Simulation summary

Task: estimate the DD-PBE0 on HSE06 geometries result for a B–O defect pair (BGa–OAs) in gallium monoarsenide (GaAs) (charge 0, spin 1/2, about C3v symmetry, nucleus: As with 1 B at 2.06 Å and 3 Ga at 2.47 to 2.49 Å, 2.06 Å from the atom with the most spin, mean of 3 alike) (remark: this charge is never the stable one; the isotropic part lacks core polarization).
Answer: ⁷⁵As isotropic hyperfine coupling constant a_iso -23.3 MHz and axial hyperfine interaction parameter b for ⁷⁵As (where A∥ = a + 2b) 3.13 MHz